Q: What does r²SCAN+D3(BJ) give for a sheet of orthorhombic GeAs2 [Pbam] (2-layer)?
A: The cleaving energy is 0.4 J/m².

Task: estimate the r²SCAN+D3(BJ) result for a sheet of monoclinic As2O3 [C2] (4-layer).
Answer: cleaving energy 0.2 J/m²

Task: estimate the PET-OMat-S+D3(BJ) (machine-learned potential) result for a sheet of monoclinic VTeI [P21/m] (2-layer).
Answer: cleaving energy 0.4 J/m²

Q: What does HSE06+D3 give for a sheet of monoclinic Sn3GeS4Se4 [Pm] (thickness 1 layer)?
A: The cleaving energy is 0.2 J/m².

Q: What does r²SCAN+D3(BJ) give for a sheet of Bi2S2Te [R3m] (2 layers)?
A: The cleaving energy is 0.4 J/m².

Q: What does r²SCAN+D3(BJ) give for a sheet of SiSbSe3 [R-3] (2 layers)?
A: The cleaving energy is 0.3 J/m².

Task: estimate the PET-MAD-S 1.6+D3(BJ) (machine-learned potential) result for a sheet of monoclinic Mo2SSeTe2 [C2/m] (2-layer).
Answer: cleaving energy 0.5 J/m²

Task: estimate the optB88-vdW result for a sheet of trigonal Hf3S2SeTe3 [P31m] (2-layer).
Answer: cleaving energy 0.4 J/m²

Task: estimate the r²SCAN+D3(BJ) result for a sheet of hexagonal Ni3GeTe2 [P63/mmc] (2-layer).
Answer: cleaving energy 0.6 J/m²

Q: What does r²SCAN+D3(BJ) give for a sheet of CdAlCl4 [P-1] (1 layer)?
A: The cleaving energy is 0.2 J/m².

Q: What does PET-OMat-S+D3(BJ) (machine-learned potential) give for a sheet of monoclinic GaS [C2/m] (2-layer)?
A: The cleaving energy is 0.3 J/m².

Task: estimate the rVV10 result for a sheet of monoclinic TaHfS2Se2 [Cm] (2-layer).
Answer: cleaving energy 0.5 J/m²

Task: estimate the rVV10 result for a sheet of triclinic ReNbS4 [P-1] (thickness 1 layer).
Answer: cleaving energy 0.5 J/m²

Task: estimate the rev-vdW-DF2 result for a sheet of trigonal NbTaCSe2 [P3m1] (3-layer) (remark: doubtful).
Answer: cleaving energy 0.5 J/m²

Q: What does HSE06+D3 give for a sheet of trigonal Sn2HfS6 [P-31m] (thickness 1 layer)?
A: The cleaving energy is 0.2 J/m².

Task: estimate the rVV10 result for a sheet of GeSbTe3 [P21/m] (1 layer).
Answer: cleaving energy 0.5 J/m²

Task: estimate the rVV10 result for a sheet of rhombohedral GeTe [R-3m] (4-layer).
Answer: cleaving energy 0.4 J/m²

Task: estimate the r²SCAN+D3(BJ) result for a sheet of monoclinic Zr2SSe2Te [Cm] (2-layer).
Answer: cleaving energy 0.3 J/m²

Task: estimate the rVV10 result for a sheet of ZrNiBi [Cmcm] (2 layers) (remark: doubtful).
Answer: cleaving energy 0.7 J/m²

Task: estimate the BEEF-vdW result for a sheet of tetragonal SnPd5Se2 [I4/mmm] (2-layer).
Answer: cleaving energy 0.3 J/m²

Q: What does r²SCAN+D3(BJ) give for a sheet of monoclinic In2S3 [Cm] (3-layer)?
A: The cleaving energy is 0.3 J/m².

Q: What does rVV10 give for a sheet of TaSe2 [R-3m] (1 layer)?
A: The cleaving energy is 0.5 J/m².

Task: estimate the rev-vdW-DF2 result for a sheet of monoclinic CrCoS2Br2 [P21/m] (thickness 1 layer) (remark: doubtful).
Answer: cleaving energy 0.3 J/m²

Task: estimate the vdW-DF3-opt2 result for a sheet of rhombohedral Ti2PS2 [R-3m] (3-layer).
Answer: cleaving energy 0.5 J/m²

Q: What does r²SCAN+D3(BJ) give for a sheet of monoclinic SnIrS4 [P2/m] (thickness 1 layer)?
A: The cleaving energy is 0.6 J/m².

Task: estimate the PET-OMAD-S+D3(BJ) (machine-learned potential) result for a sheet of W2S3Se [P21/m] (2 layers).
Answer: cleaving energy 0.9 J/m²

Q: What does rVV10 give for a sheet of MnV2S6 [C2/m] (2 layers) (remark: doubtful)?
A: The cleaving energy is 0.5 J/m².

Task: estimate the rVV10 result for a sheet of AsP3 [Pm] (4 layers) (remark: doubtful).
Answer: cleaving energy 0.4 J/m²

Task: estimate the DFT (LDA) result for a sheet of rhombohedral ZnSnSSe [R3m] (3-layer).
Answer: cleaving energy 0.4 J/m²

Task: estimate the r²SCAN+D3(BJ) result for a sheet of rhombohedral Nb2CSe2 [R-3m] (3-layer) (remark: doubtful).
Answer: cleaving energy 0.6 J/m²

Task: estimate the HSE06+D3 result for a sheet of trigonal GaInTe2 [P3m1] (thickness 1 layer).
Answer: cleaving energy 0.2 J/m²

Q: What does HSE06+D3(BJ) give for a sheet of orthorhombic TiS5 [Cmcm] (3-layer)?
A: The cleaving energy is 0.5 J/m².